{"compound": "LiHC₂O₂", "space_group": "P1̄, No. 2", "system": "mobile holes (h⁺)", "method": "r²SCAN + spin-orbit coupling", "Seebeck coefficient α for a doping density of 1e+18/cm³ at 900 K [μV/K]": 889, "Seebeck coefficient α for a doping density of 1e+19/cm³ at 900 K [μV/K]": 690, "Seebeck coefficient α for a doping density of 1e+20/cm³ at 900 K [μV/K]": 492, "Seebeck coefficient α for a doping density of 1e+21/cm³ at 900 K [μV/K]": 295}
{"compound": "MgSc₂HfS₆", "space_group": "R3, No. 146", "system": "n-type conduction", "method": "HSE06 + spin-orbit coupling", "maximum PF/τ at 300 K [×10¹⁰ W/(m K² s)]": 19, "maximum PF/τ at 600 K [×10¹⁰ W/(m K² s)]": 41, "maximum PF/τ at 900 K [×10¹⁰ W/(m K² s)]": 54}
{"compound": "SrMgZnF₆", "space_group": "P3̄1c, No. 163", "system": "mobile holes (h⁺)", "method": "HSE06 + spin-orbit coupling", "remark": "The holes are so heavy that they may hop rather than move in bands, which the calculation assumes", "Seebeck coefficient α for a doping density of 1e+18/cm³ at 900 K [μV/K]": 898, "Seebeck coefficient α for a doping density of 1e+19/cm³ at 900 K [μV/K]": 700, "Seebeck coefficient α for a doping density of 1e+20/cm³ at 900 K [μV/K]": 501, "Seebeck coefficient α for a doping density of 1e+21/cm³ at 900 K [μV/K]": 302}
{"compound": "Ca₆GeO₈", "space_group": "Fm3̄m, No. 225", "system": "at a temperature of 600 K", "method": "r2SCAN", "third-order force as a percentage of the second-order force for classical thermal displacements": 22, "percentage of the inverse lifetime of heat-carrying phonons due to four-phonon collisions": 7, "wave-like tunneling share of κL in percent": 16}
{"compound": "Ba2SeS", "space_group": "Pmmn", "system": "at 300 K", "method": "r²SCAN+rVV10", "third-order force as a percentage of the second-order force for classical thermal displacements": 20, "percentage of the inverse lifetime of heat-carrying phonons due to four-phonon collisions": 8, "wave-like tunneling share of κL in percent": 3}
{"compound": "anti-bixbyite magnesium phosphide", "method": "r2SCAN", "constant-volume specific heat capacity at 298 K [J/(g K)]": 0.815}
{"compound": "Rb₂Nb₆VCl₁₈", "space_group": "R3̄, No. 148", "system": "at a temperature of 600 K", "method": "r²SCAN+U", "frequency ω at which the normalized cumulative κL of 100 nm grains reaches 50% [cm⁻¹]": 33, "frequency ω at which the normalized cumulative κL of 100 nm grains reaches 90% [cm⁻¹]": 138}
{"compound": "Pb₃Zn₃WO₆(PO₄)₂", "space_group": "P321, No. 150", "method": "r2SCAN", "Kurtz–Perry effective second-harmonic generation coefficient dKP [pm/V]": 2.13, "maximum SHG coefficient d for parallel pump and harmonic polarizations [pm/V]": 3.08, "Miller δ [pm/V]": 0.077}
{"compound": "VSbO₅", "space_group": "C2/c, No. 15", "system": "n-type conduction", "method": "HSE06 + spin-orbit coupling", "Seebeck coefficient α for a doping density of 1e+18/cm³ at 300 K [μV/K]": -520, "Seebeck coefficient α for a doping density of 1e+19/cm³ at 300 K [μV/K]": -323, "Seebeck coefficient α for a doping density of 1e+20/cm³ at 300 K [μV/K]": -143, "Seebeck coefficient α for a doping density of 1e+21/cm³ at 300 K [μV/K]": -37}
{"compound": "Mg₄GeSi", "space_group": "P4/mmm, No. 123", "system": "mobile holes (h⁺)", "method": "r²SCAN + spin-orbit coupling", "remark": "The undoped crystal's own electrons and holes change the coefficient by 10 μV/K or more up to 10¹⁹ per cm³ at 600 K and up to 10²⁰ at 900 K, and the second set's often at heavier doping and lower temperature too. Those values hang on the gap, and on giving electrons and holes the same relaxation time. r2SCAN usually makes a gap too narrow. HSE06 gives these bands a gap of 0.39 eV", "Seebeck coefficient α for a doping density of 1e+18/cm³ at 900 K [μV/K]": 18, "Seebeck coefficient α for a doping density of 1e+19/cm³ at 900 K [μV/K]": 142, "Seebeck coefficient α for a doping density of 1e+20/cm³ at 900 K [μV/K]": 285, "Seebeck coefficient α for a doping density of 1e+21/cm³ at 900 K [μV/K]": 125}
{"compound": "Gd₂Cl₃ (gadolinium sesquichloride)", "space_group": "C2/m, No. 12", "system": "at a temperature of 300 K", "method": "r²SCAN+rVV10", "third-order force as a percentage of the second-order force for classical thermal displacements": 21, "percentage of the inverse lifetime of heat-carrying phonons due to four-phonon collisions": 6, "wave-like tunneling share of κL in percent": 3}
{"compound": "β-GaSe", "space_group": "P63/mmc", "system": "electrons", "method": "PBEsol on HSE06 bands", "remark": "Along at least one direction, the mobility isn't converged; The power factor isn't converged with the carriers' mesh of wavevectors", "a-axis drift mobility (300 K) [cm² V⁻¹ s⁻¹]": 360, "drift mobility μc along c at T = 300 K [cm² V⁻¹ s⁻¹]": 280}
{"compound": "Be₂PN₃", "space_group": "Cmc2₁, No. 36", "system": "at a temperature of 600 K", "method": "r2SCAN", "grain-interior phonon thermal conductivity parallel to a at 100 nm grain size [W/(m·K)]": 23, "intragranular κ_lat along the b axis (grain size 100 nm) [W/(m·K)]": 26, "intragranular κ_lat along the c axis (grain size 100 nm) [W/(m·K)]": 35}
{"compound": "K4ZnP2", "space_group": "R-3m", "method": "r²SCAN+rVV10", "1D u_rms(K) at 0 K [angstrom]": 0.070, "1D u_rms(Zn) at 0 K [angstrom]": 0.053, "1D u_rms(P) at 0 K [angstrom]": 0.064}
{"compound": "Tb(SO₄)F·H₂O", "space_group": "P2₁/c, No. 14", "method": "r2SCAN", "highest phonon frequency ω_max [cm⁻¹]": 3713, "ωLO,max at Γ [cm⁻¹]": 3713, "⟨ωph⟩ [cm⁻¹]": 695, "Debye temperature θD from the average phonon frequency [K]": 1334, "largest phonon band gap [cm⁻¹]": 1969, "vibrational energy at 0 K [meV per atom]": 129.3}
{"compound": "CsLuW₂O₈", "space_group": "P2/c, No. 13", "system": "mobile holes (h⁺)", "method": "r²SCAN + spin-orbit coupling", "remark": "The holes are so heavy that they may hop rather than move in bands, which the calculation assumes", "Seebeck coefficient α for a doping density of 1e+18/cm³ at 300 K [μV/K]": 756, "Seebeck coefficient α for a doping density of 1e+19/cm³ at 300 K [μV/K]": 557, "Seebeck coefficient α for a doping density of 1e+20/cm³ at 300 K [μV/K]": 360, "Seebeck coefficient α for a doping density of 1e+21/cm³ at 300 K [μV/K]": 172}
{"compound": "GaAlO₂", "space_group": "R3̄m, No. 166", "system": "at a temperature of 300 K", "method": "r2SCAN", "remark": "These force constants put the top of the spectrum at 736 cm⁻¹, where frozen waves give 822, so the fit is doubtful", "frequency ω at which the normalized cumulative κL of 100 nm grains reaches 50% [cm⁻¹]": 250, "frequency ω at which the normalized cumulative κL of 100 nm grains reaches 90% [cm⁻¹]": 491}
{"compound": "Ti2GaN", "space_group": "P63/mmc", "system": "N 1s core level, reference: TiN, in space group 225", "method": "r2SCAN", "EB referred to the Fermi level [eV]": 397.48, "chemical shift of the core level [eV]": 0.31, "initial-state shift [eV]": 0.18, "final-state contribution to the CLS [eV]": 0.13}
{"compound": "Li3NbO4", "space_group": "P2/c", "system": "electrons", "method": "r²SCAN + spin-orbit coupling", "maximum PF/τ at 300 K [×10¹⁰ W/(m K² s)]": 14, "maximum PF/τ at 600 K [×10¹⁰ W/(m K² s)]": 24, "maximum PF/τ at 900 K [×10¹⁰ W/(m K² s)]": 26}
{"compound": "KFeBr₃", "space_group": "Pnma, No. 62", "method": "r²SCAN+U+rVV10", "RMS atomic displacement (Br, a axis, 298 K) [angstrom]": 0.132, "b-axis RMS displacement of Br at 298 K [angstrom]": 0.125, "rms vibrational amplitude of bromine in the c direction at 298 K [angstrom]": 0.126}
{"compound": "CuAuF₄", "space_group": "P1̄, No. 2", "method": "r2SCAN", "highest phonon frequency ω_max [cm⁻¹]": 563, "ωLO,max at Γ [cm⁻¹]": 563, "⟨ωph⟩ [cm⁻¹]": 235, "Debye temperature θD from the average phonon frequency [K]": 452, "largest phonon band gap [cm⁻¹]": 9, "vibrational energy at 0 K [meV per atom]": 43.8}
{"compound": "La3MoO7", "space_group": "P212121", "method": "r²SCAN+U and HSE06", "static k value": 27.9}
{"compound": "HgCdSe₂", "space_group": "Cm, No. 8", "method": "HSE06 + spin-orbit coupling", "smallest principal value of intrinsic σ/τ at 300 K [×10¹⁸ per Ω m s]": 3.4e-05, "smallest principal value of intrinsic σ/τ at 600 K [×10¹⁸ per Ω m s]": 0.018, "smallest principal value of intrinsic σ/τ at 900 K [×10¹⁸ per Ω m s]": 0.19}
{"compound": "HgGa₄Sb₄Te", "space_group": "R3m, No. 160", "method": "r²SCAN+rVV10", "remark": "may be too low, without LO-TO splitting", "highest phonon frequency ω_max [cm⁻¹]": 229}
{"compound": "PrPS4", "space_group": "I41/acd", "system": "at 600 K", "method": "r2SCAN", "lattice thermal conductivity κL in the a direction [W/(m·K)]": 1.2, "lattice thermal conductivity κl in the b direction [W/(m·K)]": 1.2, "lattice part of the thermal conductivity along c [W/(m·K)]": 1.2}
{"compound": "Cd2Zn2Te3Se", "space_group": "C2", "method": "r²SCAN and r²SCAN+rVV10", "n for E ∥ (θ = 85° from z, φ = 180° from x)": 2.713, "n for E ∥ (θ = 5° from z, φ = 0° from x)": 2.741, "refractive index nb (E ∥ b)": 2.741}
{"compound": "AgAu₂F₁₂", "space_group": "P1̄, No. 2", "method": "r²SCAN+rVV10", "calculated band gap Eg [eV]": 0.71}
{"compound": "half-Heusler ScRhTe", "method": "r2SCAN", "largest longitudinal piezoelectric stress constant [C/m²]": 0.29, "maximum d33 over all directions [pC/N]": 2.7, "maximum piezoelectric strain constant in shear [pC/N]": 4.6, "hydrostatic d coefficient magnitude [pC/N]": 0.0, "maximum longitudinal piezoelectric voltage coefficient [mV m/N]": 14.8, "highest thickness coupling coefficient k_t² [%]": 0.2}
{"compound": "Na₁₄Cd₂O₉", "space_group": "P3̄, No. 147", "method": "r2SCAN", "constant-volume specific heat capacity at 298 K [J/(g K)]": 0.796}
{"compound": "VP₂Se₆", "space_group": "R3, No. 146", "method": "r²SCAN+rVV10", "remark": "has imaginary modes", "largest imaginary phonon frequency [cm⁻¹]": -212}
{"compound": "AgBiCr₂O₈", "space_group": "I4̄, No. 82", "system": "n-type conduction", "method": "HSE06 + spin-orbit coupling", "Seebeck coefficient α for a doping density of 1e+18/cm³ at 900 K [μV/K]": -776, "Seebeck coefficient α for a doping density of 1e+19/cm³ at 900 K [μV/K]": -578, "Seebeck coefficient α for a doping density of 1e+20/cm³ at 900 K [μV/K]": -380, "Seebeck coefficient α for a doping density of 1e+21/cm³ at 900 K [μV/K]": -183}
{"compound": "Mg₂CdO₃", "space_group": "P3̄m1, No. 164", "system": "at a temperature of 300 K", "method": "r2SCAN", "phonon thermal conductivity (κph) [W/(m·K)]": 10, "lattice thermal conductivity κ_pure of isotopically pure material [W/(m·K)]": 11, "lattice thermal conductivity at a grain size of 100 nm [W/(m·K)]": 7.3, "lattice contribution to the thermal diffusivity [mm²/s]": 3.3, "CV [MJ/(m³ K)]": 3.15, "heat-capacity-weighted anharmonic phonon linewidth as a percentage of frequency": 1.9}